DFT results

At the PBE level, TaSi3C2Ge2 [Pm] shows a density of states N(E) averaged over approximately EF ± 0.2 eV of 0.178 states/eV per atom. At the PBE level, zinc-blende AlAs (+4.5% uniaxial strain along [001]) shows a frequency of the lowest Γ-point optical mode (negative values denote imaginary frequencies) of 336.9 cm^-1 and a one-third of the trace of the high-frequency dielectric tensor of 9.826. In the lab, unstrained AlAs (zincblende, F-43m) shows an electronic permittivity of 8.18. According to SCAN, cubic perovskite KPbCl3 has a V/N of 35 Å^3/atom. According to r²SCAN, TiSi2-type TiGe2 (-2.25% biaxial strain in the (001) plane) has a density of states N(E) averaged over approximately EF ± 0.2 eV of 0.348 states/eV per atom, an energy difference ΔE with respect to the unstrained lattice of 12.89 meV/atom and an average in-plane stress (tensile positive) of -5.811 GPa. At the PBE+D3(BJ) level, a 2D form of SnO (+1% uniaxial strain along a shortest lattice vector) shows an EA of 2.4 eV. According to PBEsol, RuAl [P-6m2] (remark: without LO-TO splitting) has a maximum zone-center phonon frequency (no LO-TO splitting) of 393 cm^-1. According to PBE, Nb3Ni4C7 [Cmcm] has a calculated E_CBM − E_VBM over the mesh k-points only (may exceed the true Eg, taken as 0 if below 0.1 eV) of 0.00 eV. According to PBEsol, Ta6O [C2/m] has a density of states N(E) averaged over approximately EF ± 0.2 eV of 0.523 states/eV per atom.